Computed values

[r2SCAN on r2SCAN+rVV10 geometries] hydroxylated monoclinic HfO2 (-111) facet with 2.3 terminal OH and 2.3 μ-OH groups per nm², surface Hf atom (bonded to 6 O, and to S of the adsorbate; 2.0 Å below the adsorbate-free surface's top heavy atom; one of 2 alike) beside the adsorbed product of the step OH* + EtSH → SEt* + H2O, coverage 0.76 per nm² (remark: the product may have lower forms): Q_Bader of Hf (ground state) = 2.58 e, Bader charge of Hf with the core hole (hole charge included) = 2.65 e, CLS_max − CLS_min for Hf 4f7/2 over like atoms (initial state) = 0.06 eV